Calculated properties

formula	symmetry	case	functional	remark	result
4H-SiC	-	defect pair of N incorporated on the C sublattice and a C vacancy defect, one C(h) and one C(k) site, total magnetic moment 0 μB in charge state +1 and 1 μB in charge state 0, metastable configuration for charge 0	DD-r²SCAN	a lower electronic state was found; such values missed their lab check	full width at half maximum of the emission band at 0 K for electron capture at charge +1 0.32 eV; emission linewidth at 0 K for hole capture by the 0 charge state 0.38 eV
β-Ga<sub>2</sub>O<sub>3</sub>	C2/m, monoclinic	defect pair of Be incorporated on the Ga sublattice and an O vacancy defect, CN(Ga site) = 4 O at 1.84 Å on average, CN(O site) = 3 Ga at 1.91 Å on average, total moment 1 μ_B in the 0 charge state and 0 μ_B in the -1 charge state, using the metastable structure of the -1 charge state	DFT-r2SCAN	one charge is never the lowest (negative U); the host also self-traps holes; such values missed their lab check	emission linewidth at 0 K for hole capture by the -1 charge state 0.53 eV
wurtzite AlN	P6<sub>3</sub>mc, hexagonal	Mg incorporated on the Al sublattice, spin-polarized, total moment 1 μB at charge state 0 and 0 μB at charge state -1	DD-r²SCAN	such values missed their lab check	full width at half maximum of the emission band at 0 K for electron capture at charge 0 0.62 eV
rutile TiO<sub>2</sub>	P4<sub>2</sub>/mnm, tetragonal	Au incorporated on the Ti sublattice, total magnetization (μB): 1 for q = -2, 0 for q = -3, metastable minimum for q = -2	DFT-HSE06	depends on the cell's size; the host also self-traps holes; a lower state was found; such values missed their lab check	emission linewidth at 0 K for hole capture by the -3 charge state 0.42 eV
diamond cubic Si	Fd-3m, cubic	defect pair of a substitutional Au atom and a substitutional Ge atom, spin-polarized, total moment 2 μB at charge state +1 and 3 μB at charge state 0	DFT-r2SCAN	the spin is unsure; such values missed their lab check	full width at half maximum of the emission band at 0 K for electron capture at charge +1 0.09 eV; emission linewidth at 0 K for hole capture by the 0 charge state 0.04 eV
C	Fd-3m	O on C's site next to a vacancy of C, net spin 0 μB at charge +2 and 1 μB at charge +1	DFT-HSE06	may be a broken-symmetry spin state; such values missed their lab check	full width at half maximum of the emission band at 0 K for electron capture at charge +2 0.24 eV
monoclinic HfO2	P21/c	Si on Hf's site next to a vacancy of O, on the O site with 3 Hf neighbours at a mean 2.08 Å, net spin 1 μB at charge +1 and 0 μB at charge 0, in a metastable form at charge +1	DFT-HSE06	one charge is never the lowest (negative U); such values missed their lab check	full width at half maximum of the emission band at 0 K for electron capture at charge +1 0.54 eV
alpha-Al<sub>2</sub>O<sub>3</sub>	R-3c, rhombohedral	defect pair of an O vacancy defect and an O vacancy defect, spin-polarized, total moment 0 μB at charge state +2 and 1 μB at charge state +1	DFT-r2SCAN	such values missed their lab check	full width at half maximum of the emission band at 0 K for electron capture at charge +2 0.67 eV; emission linewidth at 0 K for hole capture by the +1 charge state 0.67 eV